Within DFT-PBE, C15 HfV2 in Fd-3m is found to have a N(E_F) of 2.452 states/eV per atom. Within DFT-PBE, ordered Ba0.5Sr0.5TaO3 in P4/mmm (uniaxially strained by +1.6% along [100], zero transverse strain) (remark: doubtful: the k-mesh, or the interpolation on it, may be too coarse) is found to have a N(E_F) of 0.248 states/eV per atom. MoNbTe4 in P-6m2 was studied in rVV10, where its N(E_F) equals 0.649 states/eV per atom. NbSiC2 in P63mc (under an applied pressure of 6 GPa) was studied in DFT-PBE, where its N(E_F) equals 0.448 states/eV per atom. Within DFT-r2SCAN, hexagonal Ag2O in P-3m1 (+2% [11-20] uniaxial strain) is found to have a N(E_F) of 0.611 states/eV per atom, an avg. Fermi velocity v_F of 3.763 10⁵ m/s, an elastic strain energy of 0.750 meV/atom and a uniaxial stress (+ tensile, − compressive) of 0.804 GPa. Within DFT-PBE, MnWSb2 in P-3m1 (under an applied pressure of 6 GPa) (remark: doubtful: the k-mesh, or the interpolation on it, may be too coarse) is found to have a N(E_F) of 0.576 states/eV per atom, an avg. Fermi velocity v_F of 3.280 10⁵ m/s and a spin polarisation near the Fermi level of -19.95 %. Fe2Co3Ni in Cm (ε_biax = +1.5% in the (100) plane) was studied in DFT-PBE, where its N(E_F) equals 0.926 states/eV per atom, its spin polarisation near the Fermi level equals -66.91 %, its maximum spin magnetic moment on a single atom equals 2.656 Bohr magnetons and its mean biaxial stress (tension positive) equals 4.455 GPa. CoRuCu4 in P4/mmm was studied in DFT-PBEsol, where its N(E_F) equals 1.369 states/eV per atom, its spin polarisation near the Fermi level equals -69.72 % and its maximum spin magnetic moment on a single atom equals 1.352 Bohr magnetons.